When an O atom (bonded to 1 In and 2 Ga; 3.96 Å from the defect) at interstitial H (charge +1; as a hydroxyl; nearest metals Zn at 2.3 Å, In at 2.4 Å, In at 2.6 Å, In at 2.7 Å and In at 3.5 Å) in amorphous In-Ga-Zn-O (In:Ga:Zn = 3:2:1) is calculated with LAK on r2SCAN geometries (remark: such values missed their lab check; a learned potential made the glass), the electric quadrupole coupling constant C_Q of the O-17 nucleus is 4.94 MHz. When an O atom (bonded to 1 In and 2 Ga at 1.85 to 2.20 Å) in amorphous ternary oxide containing indium and gallium in a mole ratio of 1 to 1 (quenched, defect-free, sample ID 8) is calculated with LAK on r2SCAN geometries (remark: such values missed their lab check; a learned potential made the glass), the electric quadrupole coupling constant C_Q of the O-17 nucleus is 5.33 MHz. We ran HSE06 on r2SCAN geometries on an O atom (bonded to 2 Ga and 1 Zn; 2.50 Å from the defect) at interstitial H (charge -1; as H on metal; nearest metals Ga at 1.6 Å, Zn at 1.8 Å, Ga at 2.8 Å, Ga at 2.9 Å and In at 3.1 Å) in amorphous In-Ga-Zn-O (In:Ga:Zn = 1:4:1) (remark: such values missed their lab check; a learned potential made the glass; usually not the lowest form at this charge; includes a lasting rearrangement of the glass) and found that its electric quadrupole coupling constant C_Q of the O-17 nucleus is 5.24 MHz. When an O atom (bonded to 3 Ga; to 2 Ga without the defect; 3.09 Å from the defect) at an O vacancy with one H 2.0 Å away (charge -1; as H on metal; the missing O was bonded to 3 Ga; the metals nearest to the vacant site are Ga at 1.2 Å, Ga at 1.5 Å, Ga at 2.9 Å, Ga at 3.3 Å and Ga at 3.5 Å) in amorphous ternary oxide containing gallium and zinc in a mole ratio of 5 to 1 is calculated with LAK on r2SCAN geometries (remark: such values missed their lab check; a learned potential made the glass; metals trap two of the electrons; includes a lasting rearrangement of the glass), the electric quadrupole coupling constant C_Q of the O-17 nucleus is 5.80 MHz. We ran LAK on r2SCAN geometries on an O atom (bonded to 1 In, 1 Ga and 2 Zn at 1.87 to 2.37 Å) in amorphous InGaZnO₄ generated with a cooling rate of 3 K/ps (quenched, defect-free, sample ID 6) (remark: such values missed their lab check; a learned potential made the glass) and found that its electric quadrupole coupling constant C_Q of the O-17 nucleus is 2.80 MHz. We ran LAK on r2SCAN geometries on an O atom (bonded to 2 In, 1 Ga and 1 Zn at 1.85 to 2.56 Å) in amorphous In-Ga-Zn-O (In:Ga:Zn = 2:1:2) (quenched, defect-free, sample ID 7) (remark: such values missed their lab check; a learned potential made the glass) and found that its electric quadrupole coupling constant C_Q of the O-17 nucleus is 3.14 MHz. We ran LAK on r2SCAN geometries on an O atom (bonded to 3 In and 1 Zn; 3.74 Å from the defect) at interstitial H (charge +1; as a hydroxyl; nearest metals Zn at 2.2 Å, In at 2.6 Å, In at 2.7 Å, In at 2.7 Å and In at 2.9 Å) in amorphous In-Zn oxide (In:Zn = 1:1) (remark: such values missed their lab check; a learned potential made the glass) and found that its electric quadrupole coupling constant C_Q of the O-17 nucleus is -2.90 MHz. When an O atom (bonded to 2 In and 2 Ga; 3.65 Å from the defect) at interstitial H (charge +1; as a hydroxyl; nearest metals Ga at 2.3 Å, In at 2.7 Å, Ga at 3.1 Å, In at 3.3 Å and Ga at 3.3 Å) in amorphous ternary oxide containing indium and gallium in a mole ratio of 1 to 2 is calculated with LAK on r2SCAN geometries (remark: such values missed their lab check; a learned potential made the glass), the electric quadrupole coupling constant C_Q of the O-17 nucleus is -1.42 MHz. When an O atom (bonded to 2 In and 1 Zn at 1.94 to 2.08 Å) in amorphous ternary oxide containing indium and zinc in a mole ratio of 2 to 1 (quenched, defect-free, sample ID 6) is calculated with r2SCAN with semicore states (remark: such values missed their lab check; a learned potential made the glass), the electric quadrupole coupling constant C_Q of the O-17 nucleus is 4.88 MHz. When an O atom (bonded to 3 Ga at 1.83 to 1.95 Å) in amorphous ternary oxide containing indium and gallium in a mole ratio of 1 to 5 (quenched, defect-free, sample ID 3) is calculated with r2SCAN with semicore states (remark: such values missed their lab check; a learned potential made the glass), the electric quadrupole coupling constant C_Q of the O-17 nucleus is 5.46 MHz. When an O atom (bonded to 3 In and 1 Zn at 2.07 to 2.23 Å) in amorphous ternary oxide containing indium and zinc in a mole ratio of 5 to 1 (quenched, defect-free, sample ID 4) is calculated with r2SCAN with semicore states (remark: such values missed their lab check; a learned potential made the glass), the electric quadrupole coupling constant C_Q of the O-17 nucleus is 1.18 MHz. When an O atom (bonded to 3 In and 1 Zn; 2.85 Å from the defect) at an O vacancy (charge +2; the missing O was bonded to 3 In and 1 Zn; nearest metals In at 2.0 Å, Zn at 2.2 Å, In at 2.2 Å, In at 2.9 Å and Zn at 3.1 Å) in amorphous In-Ga-Zn-O (In:Ga:Zn = 10:1:1) is calculated with r²SCAN (remark: such values missed their lab check; a learned potential made the glass; includes a lasting rearrangement of the glass), the electric quadrupole coupling constant C_Q of the O-17 nucleus is 3.07 MHz and the EFG asymmetry parameter η is 0.32.